Crystal & Symmetry & Case & Theory & Remark & Result \\
\hline
2H-AlN & - & beryllium–carbon complex (Be_Al–C_N), charge +1, spin 1/2, about Cs symmetry, nucleus: Al with 4 N at 1.87 to 2.02 Å, 3.0 Å from the atom with the most spin, mean of 2 alike & DD-PBE0 on HSE06 geometries & this charge is never the stable one & aluminum-27 nuclear quadrupole coupling eQV_zz/h 9.51 MHz; spin density integrated over the atom's Voronoi cell 0.017 electrons \\
theta-Al2O3 & C2/m & fluorine–magnesium complex (F_O–Mg_Al), charge -1, spin 1/2, on the O site with 3 Al at a mean 1.83 Å and the Al site with 6 O at a mean 1.93 Å, about C1 symmetry, nucleus: Al with 6 O at 1.78 to 2.04 Å, 3.23 Å from the atom with the most spin & DD-PBE0 on HSE06 geometries & this charge is never the stable one & aluminum-27 nuclear quadrupole coupling eQV_zz/h -8.65 MHz; spin density integrated over the atom's Voronoi cell 0.013 electrons \\
hafnium zirconium oxide HfZrO4 & Pc & aluminum–titanium complex (Al_Zr–Ti_Hf), polar orthorhombic phase, Hf and Zr in alternate (001) planes, charge -2, spin 1/2, about C1 symmetry, nucleus: Al with 6 O at 1.91 to 2.12 Å, part of the defect, 4.11 Å from the atom with the most spin & HSE & - & aluminum-27 nuclear quadrupole coupling eQV_zz/h -4.30 MHz; EFG asymmetry (Vxx − Vyy)/Vzz 0.61; spin density integrated over the atom's Voronoi cell 0.000 electrons \\
hafnon (HfSiO4) & - & aluminum–yttrium complex (Al_Si–Y_Hf), charge -1, spin 1/2, about Cs symmetry, nucleus: Al with 4 O at 1.70 to 1.79 Å, part of the defect, 1.79 Å from the atom with the most spin & r²SCAN on HSE06 geometries & the sign means little, as η is near 1 & aluminum-27 nuclear quadrupole coupling eQV_zz/h -12.6 MHz \\
hexagonal GeO2 & - & aluminum–nitrogen complex (Al_Ge–N_O), charge 0, spin 1, about C1 symmetry, nucleus: Al with 3 O at 1.70 to 1.71 Å and 1 N at 1.97 Å, part of the defect, 1.97 Å from the atom with the most spin & DD-PBE0 on HSE06 geometries & - & aluminum-27 nuclear quadrupole coupling eQV_zz/h 17.8 MHz; spin density integrated over the atom's Voronoi cell -0.002 electrons \\
quartz (SiO2) & P3_221 & aluminum–sodium complex (Al_Si–Na_i), charge +1, spin 1/2, about C1 symmetry, nucleus: Al with 4 O at 1.68 to 1.81 Å, part of the defect, 1.81 Å from the atom with the most spin & PBEsol on HSE06 geometries & HSE06, which gave the structure, may spread the hole too far & aluminum-27 nuclear quadrupole coupling eQV_zz/h 11.6 MHz; spin density integrated over the atom's Voronoi cell -0.008 electrons \\
monoclinic HfO2 & P2_1/c & aluminum–yttrium complex (Al_Hf–Y_Hf), charge -1, spin 1/2, about C1 symmetry, nucleus: Al with 6 O at 1.85 to 2.16 Å, part of the defect, 1.88 Å from the atom with the most spin & HSE & this charge is never the stable one & aluminum-27 nuclear quadrupole coupling eQV_zz/h -3.37 MHz; EFG asymmetry (Vxx − Vyy)/Vzz 0.38; spin density integrated over the atom's Voronoi cell -0.005 electrons; l = 0 projected spin population in the atom's PAW sphere -0.002 electrons; site-projected net spin of p character (PAW sphere) -0.003 electrons; atomic d spin population ρd (PAW sphere) -0.001 electrons \\